Computed values

With DFT (r2SCAN), we obtain for a (100) slab of Ga2O4Pb (Ama2) an ionisation energy of 6.53 eV. In experiments on Ge2Mn2Y (I4/mmm), the density is 6.63 g/cm³ (ThCr2Si2 type, powder, 293 K, from lattice constants, neutron diffraction). Calculations on Ge2Mn2Y (I4/mmm) with DFT (r2SCAN) yield a ρ of 6.30 g/cm³ and an atomization energy per atom of 4.26 eV atom⁻¹. Calculations on SiP (R3m) with derived from diffusion Monte Carlo on cohesion (with LDA's fixed nodes) and from the RPA on formation and cohesion (on r2SCAN's orbitals) yield a RPA underestimation of the cohesive energy of 0.10 eV atom⁻¹. Calculations on a (112) slab of PTaZr (Pnma) with r2SCAN+rVV10 yield a surface energy of 2.51 J/m2. Calculations on SrIr2GaSi (I4mm) with DFT (r2SCAN) yield an E_form of -0.83 eV atom⁻¹. Calculations on Ga3Hf2Ni (Cm) with DFT (r2SCAN) yield a ρ of 10.73 g/cm³, a decomposition energy ΔEd (compound minus competing phases) of 27 meV atom⁻¹, an atomization energy per atom of 4.88 eV atom⁻¹ and an electronic density of states at the Fermi level N(EF) of 0.40 per eV per atom. Calculations on K4O8Pb3 (R-3m) with hybrid DFT (HSE06) yield a computed VBM–CBM gap of 1.93 eV. With DFT (r2SCAN), we obtain for AlGeV6 (Pm-3) (remark: the magnetic order is undecided) a net spin moment of 0.30 μ_B/atom.